triclinic C$_7$H$_{10}$O$_5$ [P1, no. 1], P = 2 GPa
functional: HSE06+D3(BJ)
calculated minimum direct band gap: 6.623 eV

tetragonal FeRh$_3$Al$_2$ [P4/mmm, no. 123], -2.4% (001) biaxial strain
functional: DFT-LDA
volume: 12.6 A^3/atom